crystal & space group & method & lowest zone-center optical phonon frequency (negative if imaginary) [cm-1] \\
\hline
HgCdOSe & No. 29 & MACE-MPA-0 (machine-learned potential) & 27.55 \\
Sn$_{2}$GaIn$_{6}$ & No. 12 & DFT-PBEsol & 23.23 \\
Ga$_{2}$Ag$_{7}$Au$_{2}$ & No. 12 & DFT-PBEsol & 31.84 \\
AuIrBa$_{2}$Ge & No. 129 & PET-MAD-S 1.6 (machine-learned potential) & 10.87 \\
ZnRhSc$_{2}$ & No. 225 & DFT-PBEsol & 90.35 \\
Zr2In & P63/mmc & PET-OMAD-S (machine-learned potential) & 63.95 \\
NbYN$_{2}$ & No. 194 & PET-OMat-S (machine-learned potential) & 112.5 \\
AuGaSe2 & Pna21 & DFT-PBEsol & 10.90 \\
InCrHf$_{2}$ & No. 123 & DFT (r2SCAN) & 80.95 \\
Co4PdAl5 & P4/mmm & DFT-PBEsol & 82.43 \\
TiAl$_{2}$SrO$_{6}$ & No. 15 & MACE-MPA-0 (machine-learned potential) & -34.74 \\
Pt$_{2}$Ta & No. 71 & DFT-PBEsol & 109.4 \\
Sn$_{4}$Ni$_{2}$Pt & No. 166 & DFT-PBEsol & 71.29 \\
Nb2CrRu & P4/mmm & MACE-MPA-0 (machine-learned potential) & 120.3 \\
yttrium niobate (YNbO$_{4}$) & No. 13 & MACE-MPA-0 (machine-learned potential) & 128.5 \\
Y5ZrSb6 & C2/m & DFT-PBEsol & 63.01 \\
HgCd$_{4}$O$_{5}$ & No. 12 & MACE-MPA-0 (machine-learned potential) & 57.85 \\
Sn$_{2}$GaY$_{6}$ & No. 189 & SevenNet-l3i5 (machine-learned potential) & 63.29 \\
Zn$_{3}$Ni$_{7}$ & No. 12 & SevenNet-0 (machine-learned potential) & 95.01 \\
BiNa$_{2}$Rb & No. 59 & PET-OMat-S (machine-learned potential) & 37.17 \\
HfTiN2 & P-3m1 & PET-MAD-S 1.6 (machine-learned potential) & 77.93 \\
SnInTe & No. 166 & PET-OMAD-S+D3(BJ) (machine-learned potential) & 30.33 \\
In$_{6}$PSb$_{5}$ & No. 5 & SevenNet-0+D3(BJ) (machine-learned potential) & 38.13 \\
La$_{4}$AsTe$_{3}$ & No. 166 & DFT-PBEsol & 57.87 \\
Pd$_{3}$Zr & No. 139 & PET-OMat-S (machine-learned potential) & 125.7 \\
In5PAsSb3 & Imm2 & PET-OMAD-S (machine-learned potential) & 34.40 \\
FrRb2Br3 & P-3m1 & DFT-PBEsol & 36.00 \\
Co$_{4}$Fe$_{5}$ & No. 139 & EAM (force field) & 76.02 \\
Cu$_{4}$Pt$_{5}$Co & No. 123 & EAM (force field) & 39.49 \\
InAl4P3Sb2 & R3m & DFT-PBEsol & 37.34 \\
HfZr2Ru3 & P-3m1 & DFT-PBEsol & 84.75 \\
AlAuNb & No. 107 & DFT-PBEsol & 114.6 \\